| formula | system | theory | remark | relaxation volume ΔV_rel [Å^3] | slope of the defect formation energy versus biaxial strain in the (001) plane (tensile positive) [meV/%] | strain derivative of the defect formation energy under uniaxial tension along [100] [meV/%] |
|---|---|---|---|---|---|---|
| B2 nickel monoaluminide | Al_Ni | DFT (PBEsol) | not checked against measurements | 6.8 | -51 | -16 |